Calculated properties

Task: estimate the r2SCAN meta-GGA result for cubic ZrCoCuZn in F-43m, No. 216.
Answer: formation energy -0.20 eV per atom